Simulation summary

Crystal & Symmetry & System & measured & Theory & Valence band maximum below the vacuum level [eV] \\
\hline
(101̄0)-oriented wurtzite ZnS surface & - & 9.8 Å thick film & ZnS (phase not stated): ionisation energy = 7.6 eV & PBE+D3(BJ) & 5.94 \\
HfPt₂S₆ & C2/m, monoclinic & freestanding sheet, layer count 1 & - & DFT-PBE & 6.16 \\
(100)-oriented ordered Sc₀.₇₅Ga₀.₂₅N surface & I4/mmm, tetragonal & 11.2 Å thick film & - & hybrid DFT (HSE06) & 4.40 \\
(112̄0)-oriented ZnGeN₂ surface & R3m, rhombohedral & 4.8 Å thick film & - & DFT-PBEsol & 5.63 \\
(100)-oriented theta-Al₂O₃ surface & C2/m, monoclinic & 17.4 Å thick film & - & MS2 & 6.94 \\
(112̄0)-oriented CuPt-ordered In₀.₅Ga₀.₅As surface & - & 4.2 Å thick film & - & DFT-PBE & 5.20 \\
(100)-oriented LiNO₂ surface & Imm2, orthorhombic & 9.9 Å thick film & - & DFT-PBEsol & 6.37 \\
CdPbSeTe & P3m1 & (11-20) surface, 11.6 Å film & - & DFT-PBE & 4.68 \\
AuAlSe₂ & Pmn2₁, orthorhombic & freestanding sheet, 4-layer & - & PBE+D3 & 4.75 \\
GeS & - & freestanding sheet & - & SCAN & 5.29 \\
(001)-oriented Pb₃Se₂Te surface & Immm, orthorhombic & 19.8 Å thick film & - & LAK & 4.58 \\
BiSbSeTe2 & C2/m & sheet, 2 layers & - & PBE+D3(BJ) & 4.92 \\